Calculated properties

| compound | case | method | remark | Fermi level above the monoclinic HfO2 VBM at which charge states +5 and +4 have equal formation energy [eV] | Fermi level above the monoclinic HfO2 VBM at which charge states +4 and +3 have equal formation energy [eV] | Fermi level above the monoclinic HfO2 VBM at which charge states +3 and +2 have equal formation energy [eV] |
|---|---|---|---|---|---|---|
| O vacancy with added N near the interface of monoclinic HfO2(001) on amorphous SiO2 | 2.5 Å from interface 1, on the monoclinic HfO2 side | HSE06 hybrid DFT | one site in one model; includes a wider rearrangement of the stack; this method missed its lab check | 0.06 | 0.87 | 1.19 |